formula	case	functional	remark	formation energy of the charge state 0 defect from the hydrogen-passivated site [eV]
silicon dangling bond with three oxygen back bonds near the interface between SiO2 and Si(110) (model 2)	3.5 Å into the amorphous SiO2 from interface 1, EF at the VBM of Si, vs. H2 molecules	r2SCAN meta-GGA	one site in one model; not checked against measurements	1.77